{"formula": "pristine Ru(0001) after an uptake of 15.9 O atoms nm⁻²", "case": "recoil ejection of O from the surface, O knocked outward at 0° to the surface normal, no atom higher, 3 O-Ru bonds to the substrate, 0.76 nm² supercell at 0 K", "xc": "r2SCAN molecular dynamics", "remark": "this method missed its lab check on differences between elements' cohesive energies; from the kinematics of one elastic head-on hit from behind, so not a sputtering threshold", "minimum He ion energy to give the threshold recoil [eV]": 7.44, "minimum Ne ion energy to give the threshold recoil [eV]": 4.83, "minimum Ar ion energy to give the threshold recoil [eV]": 5.83, "minimum Kr ion energy to give the threshold recoil [eV]": 8.85, "minimum Xe ion energy to give the threshold recoil [eV]": 12.3, "minimum electron energy to give the threshold recoil [keV]": 33.6}
{"formula": "reconstructed OH-terminated amorphous InGaZnO4", "case": "recoil ejection of In from the surface, In atom 2.19 Å below the topmost atom, with 6 In-O bonds to the surface, recoil along the outward surface normal, 1.16 nm² cell, 0 K", "xc": "r2SCAN molecular dynamics", "remark": "not checked against measurements; may be off, as the trajectory didn't conserve energy well; it passes close to another atom; a learned potential made the glass; from the kinematics of one elastic head-on hit from behind, so not a sputtering threshold", "minimum He ion energy to give the threshold recoil [eV]": 76.6, "minimum Ne ion energy to give the threshold recoil [eV]": 19.6, "minimum Ar ion energy to give the threshold recoil [eV]": 13.0, "minimum Kr ion energy to give the threshold recoil [eV]": 10.2, "minimum Xe ion energy to give the threshold recoil [eV]": 10.0, "minimum electron energy to give the threshold recoil [keV]": 380}
{"formula": "initially bare Ge(100), with buckled dimers (p(2×2)), then modified (added HF: 1.6 per nm²)", "case": "recoil ejection of F from the surface, kick along the outward normal to the F atom, which has 1 F-Ge bond to the surface and is outermost, 1.28 nm² cell at 0 K", "xc": "r2SCAN molecular dynamics", "remark": "this method missed its lab check on differences between elements' cohesive energies; from the kinematics of one elastic head-on hit from behind, so not a sputtering threshold", "minimum He ion energy to give the threshold recoil [eV]": 8.89, "minimum Ne ion energy to give the threshold recoil [eV]": 5.12, "minimum Ar ion energy to give the threshold recoil [eV]": 5.85, "minimum Kr ion energy to give the threshold recoil [eV]": 8.48, "minimum Xe ion energy to give the threshold recoil [eV]": 11.6, "minimum electron energy to give the threshold recoil [keV]": 42.5}
{"formula": "pristine Mo(100) after an uptake of 5.1 Cl atoms nm⁻²", "case": "recoil ejection of Cl from the surface, Cl knocked outward at 0° to the surface normal, no atom higher, 2 Cl-Mo bonds to the substrate, 0.79 nm² supercell at 0 K", "xc": "r2SCAN molecular dynamics", "remark": "this method missed its lab check on differences between elements' cohesive energies; the fragment may still share charge with the slab where its flight was stopped; from the kinematics of one elastic head-on hit from behind, so not a sputtering threshold", "minimum He ion energy to give the threshold recoil [eV]": 13.1, "minimum Ne ion energy to give the threshold recoil [eV]": 5.15, "minimum Ar ion energy to give the threshold recoil [eV]": 4.78, "minimum Kr ion energy to give the threshold recoil [eV]": 5.70, "minimum Xe ion energy to give the threshold recoil [eV]": 7.12, "minimum electron energy to give the threshold recoil [keV]": 71.9}
{"formula": "fluorinated bixbyite In2O3(111), with 10.1 F per nm²", "case": "recoil ejection of F from the surface, F atom 0.39 Å below the topmost atom, with 2 F-In bonds to the surface, recoil along the outward surface normal, 1.78 nm² cell, 0 K", "xc": "r2SCAN molecular dynamics", "remark": "not checked against measurements; from the kinematics of one elastic head-on hit from behind, so not a sputtering threshold", "minimum He ion energy to give the threshold recoil [eV]": 9.15, "minimum Ne ion energy to give the threshold recoil [eV]": 5.26, "minimum Ar ion energy to give the threshold recoil [eV]": 6.02, "minimum Kr ion energy to give the threshold recoil [eV]": 8.73, "minimum Xe ion energy to give the threshold recoil [eV]": 11.9, "minimum electron energy to give the threshold recoil [keV]": 43.7}
{"formula": "hydroxylated α-Al2O3(0001), with 15.3 bridging OH per nm², then modified (OH replaced by Cl: 0.7 per nm²)", "case": "recoil ejection of Cl from the surface, Cl knocked outward at 0° to the surface normal, no atom higher, 1 Cl-Al bond to the substrate, 1.37 nm² supercell at 0 K", "xc": "r2SCAN molecular dynamics", "remark": "not checked against measurements; it probably comes clear as an ion, and the cost of making it neutral is counted; from the kinematics of one elastic head-on hit from behind, so not a sputtering threshold", "minimum He ion energy to give the threshold recoil [eV]": 17.1, "minimum Ne ion energy to give the threshold recoil [eV]": 6.76, "minimum Ar ion energy to give the threshold recoil [eV]": 6.27, "minimum Kr ion energy to give the threshold recoil [eV]": 7.48, "minimum Xe ion energy to give the threshold recoil [eV]": 9.33, "minimum electron energy to give the threshold recoil [keV]": 92.6}
{"formula": "pristine Al(111) after an uptake of 4.8 F atoms nm⁻²", "case": "recoil ejection of F from the surface, F knocked outward at 0° to the surface normal, no atom higher, 1 F-Al bond to the substrate, 0.83 nm² supercell at 0 K", "xc": "r2SCAN molecular dynamics", "remark": "this method missed its lab check on differences between elements' cohesive energies; from the kinematics of one elastic head-on hit from behind, so not a sputtering threshold", "minimum He ion energy to give the threshold recoil [eV]": 13.9, "minimum Ne ion energy to give the threshold recoil [eV]": 7.99, "minimum Ar ion energy to give the threshold recoil [eV]": 9.13, "minimum Kr ion energy to give the threshold recoil [eV]": 13.2, "minimum Xe ion energy to give the threshold recoil [eV]": 18.1, "minimum electron energy to give the threshold recoil [keV]": 65.0}
{"formula": "initially bare MgO(100), with O replaced by 2 F at 0.7 per nm²", "case": "recoil ejection of F from the surface, F knocked outward at 0° to the surface normal, no atom higher, 2 F-Mg bonds to the substrate, 1.41 nm² supercell at 0 K", "xc": "r2SCAN molecular dynamics", "remark": "not checked against measurements; it probably comes clear as an ion, and the cost of making it neutral is counted; from the kinematics of one elastic head-on hit from behind, so not a sputtering threshold", "minimum He ion energy to give the threshold recoil [eV]": 12.4, "minimum Ne ion energy to give the threshold recoil [eV]": 7.12, "minimum Ar ion energy to give the threshold recoil [eV]": 8.14, "minimum Kr ion energy to give the threshold recoil [eV]": 11.8, "minimum Xe ion energy to give the threshold recoil [eV]": 16.1, "minimum electron energy to give the threshold recoil [keV]": 58.3}
{"formula": "clean rutile SnO2(110) surface", "case": "recoil ejection of O from the surface, PKA: outermost O, 2 O-Sn bonds to the surface, polar angle 50° from the outward normal, random unblocked azimuth, 1.29 nm² cell, 0 K", "xc": "r2SCAN molecular dynamics", "remark": "not checked against measurements; not converged with the k-mesh; a weaker kick sends it skimming sideways, and might free it in the end; from the kinematics of one elastic head-on hit from behind, so not a sputtering threshold", "minimum He ion energy to give the threshold recoil [eV]": 11.2, "minimum Ne ion energy to give the threshold recoil [eV]": 7.28, "minimum Ar ion energy to give the threshold recoil [eV]": 8.80, "minimum Kr ion energy to give the threshold recoil [eV]": 13.3, "minimum Xe ion energy to give the threshold recoil [eV]": 18.6, "minimum electron energy to give the threshold recoil [keV]": 49.9}